Au3Mo2Pt3 [P4mm] / DFT (PBE) / N(E) within ~0.4 eV of E_F: 1.557 states/eV per atom
PtCu5 [Cmmm], neutral Pt-on-Cu antisite (site 3 of 3), 36-atom cell / DFT (r2SCAN) / N(E) within ~0.4 eV of E_F: 0.333 states/eV per atom
CoFe7 [Im-3m], Zn_Fe (next to 8 Fe), 7.14% Zn / revPBE / N(E) within ~0.4 eV of E_F: 0.811 states/eV per atom / spin polarization near the Fermi level: -2.34 % / total magnetization of the cell: 33.84 μ_B / max. atomic spin moment m_s: 2.412 μ_B
IrRu5 [P-6m2], Ag_Ru (site 2 of 3), 20% Ag / DFT (r2SCAN) (remark: doubtful: the average over energy may be far from the value at the Fermi level itself, and can even change the other way) / N(E) within ~0.4 eV of E_F: 0.909 states/eV per atom